DFT results

crystal & symmetry & system & functional & remark & result \\
\hline
Rb8SeSTe2 & P2/m & - & PBEsol & - & transverse speed of sound in a polycrystal 1.375 km/s; elastic Debye temperature 129.2 K \\
tetragonal Ba2AuCu3As4 & P-4m2 & V_As^{0} center (site 2 of 3), 40 atoms per supercell & HSE06 & - & density of states within about 0.4 eV of the Fermi level 0.301 states/eV per atom \\
Hf2Si & - & (10-10) film, about 12 Å thick & rev-vdW-DF2 & - & density of states within about 0.2 eV of the Fermi level 0.736 states/eV per atom \\
tetragonal Nb4CuSi & P4/mcc & Pt_Cu center, 1 out of 4 & optB86b-vdW & - & density of states within about 0.4 eV of the Fermi level 0.883 states/eV per atom \\
orthorhombic TiPt5 & Cmmm & (100) surface plane, 9.7 Å thin film & HSE06 & - & density of states within about 0.2 eV of the Fermi level 0.537 states/eV per atom \\
monoclinic Ca2LaYGa4Si2Ge2 & C2/m & - & HISS & - & volume 22.1 Å³/atom \\
orthorhombic La2AuCu4Si3 & C222 & Sb_Si center (4-fold site), 1 out of 9 & PBEsol & - & lattice constant a 5.900 Å; lattice constant b 5.929 Å; lattice constant c 9.988 Å; mean distance from the doped site to its 4 nearest neighbours 2.676 Å; change in volume per atom 1.709 % \\
UGeTe & I4/mmm & - & LDA & doubtful: it includes the strain energy of another functional's geometry & formation energy -0.41 eV/atom \\
InAl5N4As2 & R3 & neutral As vacancy (next to 4 Al), 48-atom cell & SCAN & - & computed widest gap near the Fermi level 1.116 eV; computed gap between filled and empty levels 0.000 eV \\
Sn3GeS4Se4 & - & As_S center (site 3 of 4) in a sheet, 1 out of 12 & r²SCAN & - & lattice constant a 3.677 Å; lattice constant b 12.85 Å; height between the outermost atoms 3.351 Å; mean distance from the doped site to its 3 nearest neighbours 2.687 Å; change in area per atom -0.083 % \\
monoclinic Hf3PTe3 & P21/m & (010) surface plane, 3.8 Å thin film & MVS & - & density of states within about 0.2 eV of the Fermi level 0.403 states/eV per atom \\
hexagonal Ti4GaC2As & P-6m2 & (11-20) surface plane, 4.6 Å thin film & r²SCAN & - & surface energy 2.27 J/m2 \\
tetragonal Mg2Rh2Zn & P4/mbm & Mg_Zn^{0} center, 40 atoms per supercell & HSE06 & - & density of states within about 0.4 eV of the Fermi level 0.316 states/eV per atom \\
monoclinic Ni5Co6 & C2/m & - & HSE06 & - & density of states within about 0.4 eV of the Fermi level 0.344 states/eV per atom; spin polarisation near the Fermi level -40.61 %; largest spin moment on one atom 2.134 μB \\
tetragonal La6AgGa & I4/mmm & (100) surface plane, 13.3 Å thin film & LDA & - & density of states within about 0.2 eV of the Fermi level 1.096 states/eV per atom \\
trigonal RaAs2O6 & P-31m & (10-11) surface plane, 3.5 Å thin film & HISS & - & computed smallest direct gap 6.380 eV \\
orthorhombic Mg2CaZnO4 & Pmm2 & - & r²SCAN & - & computed band gap 3.25 eV \\
tetragonal AuAsO4 & I-4 & (100) surface plane, 6.0 Å thin film & TASK & - & ionization energy 7.97 eV \\
tetragonal Ir3Ge & I4/mcm & (101) surface plane, 6.6 Å thin film & r²SCAN & - & computed band gap 0.00 eV \\
triclinic CoRh3As4P4 & P1 & - & WC & doubtful: it includes the strain energy of another functional's geometry & formation energy -0.60 eV/atom \\
CsCuF3 & P4/mbm & (101) surface, 10.0 Å film & r²SCAN & - & computed band gap 1.08 eV \\
tetragonal V3Ni2 & I4/mmm & - & MEAM (force field) & - & volume 12.6 Å³/atom \\
rhombohedral Ca4Pt3 & R-3m & (10-11) surface plane, 12.4 Å thin film & PBEsol & - & surface energy 0.93 J/m2 \\
monoclinic HZn2BO4 & P21 & Cu_Zn center (site 2 of 2), 1 out of 8 & MGGAC & - & net spin moment of the cell 1.017 μB; largest spin moment on one atom 0.762 μB \\
monoclinic Au4Ag5In & C2/m & (100) surface plane, 14.5 Å thin film & HSE12 & doubtful: it includes the strain energy of another functional's geometry & surface energy 0.98 J/m2 \\
V7Ir & I4/mmm & neutral Ir vacancy, 32-atom cell, V-rich & PBEsol & - & formation energy 3.05 eV \\
TiPtSi & Pnma & neutral Si-on-Pt antisite, 24-atom cell, from the pure elements & rMS-RPBEl & doubtful: it includes the strain energy of another functional's geometry & formation energy 2.49 eV \\
orthorhombic CdHgZn2Se4 & Pmm2 & In_Hg center, 1 out of 4 & PBEsol+D3 & doubtful: it includes the strain energy of another functional's geometry & substitution energy 0.01 eV \\
Nb3V & Fm-3m & (110) surface, 9.1 Å film & PBEsol & - & work function 4.64 eV \\
YZrP2 & R-3m & - & PBEsol & - & density of states within about 0.2 eV of the Fermi level 0.381 states/eV per atom; mean Fermi velocity 6.357 10⁵ m/s; shear modulus (Hill average) 73.59 GPa; Young's modulus (Hill average) 182.8 GPa; elastic constant C11 210.7 GPa; elastic constant C12 57.47 GPa \\
Ba2TiSnO6 & Pmm2 & As substituting for O (site 1 of 5), 1 in 24 & MS-PBEl & - & net spin moment of the cell 1 μB; largest spin moment on one atom 0.359 μB \\
monoclinic La2FeMoCu2Al10 & C2 & - & WC & - & density of states within about 0.4 eV of the Fermi level 0.532 states/eV per atom; spin polarisation near the Fermi level -11.23 % \\